Computed values

Formula	Space group	Theory	DOS near E<sub>F</sub> (about ±0.2 eV) [states/eV per atom]
TiTaRu<sub>2</sub>	Pmma, #51	GGA-PBE	0.685